Calculated properties

clean a-InGaZnO4 slab, Mo atom (in ClMoO2; bonded to 2 O and Cl, and to O of the surface) of reacted MoO2Cl2 (split into ClMoO2 (on Ga and O) and Cl (on Zn)), coverage = 0.86/nm2
functional: r2SCAN ΔSCF on r2SCAN+rVV10 geometries
remark: its lab check passed, but had no case like this; one small patch, and a learned potential made the glass; its calibration, in a metal, may not carry over; other products may be lower; less sure, as electrons probably drifted into a level that the hole pulls down; functionals disagree widely; less sure for a transition metal in a compound
Mo 3d5/2 binding energy (referenced to the vacuum level of the adsorbate-free surface, calibrated to one measured line): 238.74 eV

CH3C(C)CH2 adsorbed on the Rh(111) surface
functional: rev-vdW-DF2
remark: this method missed its lab check
formation energy (reference species: CH4(g), H2(g)): 2.93 eV

orthorhombic Pt2LuSi in Pnma, r²SCAN geometry, cell setting with c < b < a
functional: HSE06 + Boltzmann transport with a constant mean free path
remark: the same calculation in r2SCAN missed its lab check
apparent carrier concentration from the magnitude of the mean Hall coefficient at 295 K: 1.43 ×10²² cm⁻³
Hall mobility at 295 K normalized to a 1 nm mean free path: 1.88 cm²/(V s)

reaction MoCp2* → Mo(Cp)* + (Cp)* on Mo(110)
functional: r2SCAN+rVV10//rev-vdW-DF2
remark: this method puts whole depositions too far uphill
energy change of the surface reaction, each species adsorbed on its own: -0.09 eV

single gas-phase pair of neutral Si and Os atoms, lowest state found, V(r)/(Z_1Z_2e²/4πε_0r)
functional: scalar-relativistic r2SCAN
remark: not checked against measurements
ratio of the interatomic potential to the unscreened nuclear Coulomb repulsion at 0.6 Å: 0.0325
ratio of the interatomic potential to the unscreened nuclear Coulomb repulsion at 0.7 Å: 0.0223
ratio of the interatomic potential to the unscreened nuclear Coulomb repulsion at 0.8 Å: 0.0157

a-InGaO (In:Ga = 1:1), In atom (neighbours O at 2.04, 2.07, 2.11, 2.15 and 2.31 Å; nearest metal Ga at 3.03 Å; 5.08 Å from the defect) at an O vacancy (charge +1; the missing O was bonded to 2 In and 1 Ga; nearest metals In at 2.0 Å, In at 3.0 Å, Ga at 3.1 Å, Ga at 3.2 Å and Ga at 3.3 Å)
functional: HSE06 on r2SCAN geometries
remark: a learned potential made the glass; this form is never the stable one in HSE06
l = 0 component of the spin population in the atom's PAW augmentation sphere: 0.004 electrons
atomic p spin population (PAW sphere): 0.002 electrons
spin-up minus spin-down d occupation in the atom's PAW sphere: 0.001 electrons

oxygen-deficient Mg-doped rutile TiO2 (1 Ti-site Mg and 1 O vacancy in 16 f.u.), most stable ordering identified (Cm), optimized at zero stress, undistorted rutile axes labeled so that a ≤ b
functional: DFT-LDA
remark: the same calculation in PBEsol on the r2SCAN+rVV10 structure missed its lab check
aa component of the electronic dielectric tensor: 6.68
electronic dielectric constant ε∞ along b: 6.68
ε∞ (E ∥ c): 7.97

gaseous OsMe2, name: dimethylosmium
functional: ωB97M-V//ωB97X-D3(BJ)
Os 5d AO contribution to the ionized MO (vertical ionization): 57 %
Os 6s AO contribution to the ionized MO (vertical ionization): 35 %
C 2p AO contribution to the ionized MO (vertical ionization): 4 %
rms radius of the orbital vacated by ionization without geometry relaxation: 1.5 Å